Calculated properties

When Rh2ZrGe (Cmcm) is calculated with DFT (r2SCAN), the states at the Fermi level is 0.51 per eV per atom.